| compound | system | theory | shortest bond length from Cu to the ligand's carbonyl O [Å] | longest bond length from Cu to the ligand's carbonyl O [Å] | Cu–OH bond length [Å] |
|---|---|---|---|---|---|
| [Cu(C5H7O2)(OH)]⁻(aq) | T-shaped, singlet, ligand bound by 2 carbonyl O; ligand, in any protonation state: acetylacetonate | B3LYP-D4/C-PCM with no outer waters | 1.915 | 2.292 | 1.881 |